First-principles data

MoO2Cl2 on O-precovered Mo(321) (10.8 O/nm²), 1.11 nm² cell; rev-vdW-DF2 (remark: this method missed its lab check on clean surfaces; the layer rearranges into a higher form than its reference, and a lower one may exist; an adsorbed state may be short-lived; it may split as it lands); weakening of adsorption relative to the clean surface (positive if weaker): 3.54 eV